With hybrid DFT (HSE06), we obtain for a (11-20) slab of Y2ScN3 [P-3m1, No. 164] (8.4 Å film) a γ_surf of 2.5 J m-2.

Calculations on a (110) slab of TaPt2Si3 [Pmc2_1, No. 26] (10.0 Å film) with r2SCAN+SOC (remark: doubtful: it includes the strain energy of another functional's geometry) yield a γ_surf of 1.9 J m-2.

With hybrid DFT (HSE06), we obtain for a (100) slab of Cu2AlBS4 [I-4, No. 82] (7.6 Å film) a γ_surf of 1.1 J m-2.

With DFT (PBEsol), we obtain for a (11-20) slab of ordered Hf0.5Zr0.25Ti0.25N [R-3m, No. 166] (4.7 Å film) a γ_surf of 3.0 J m-2.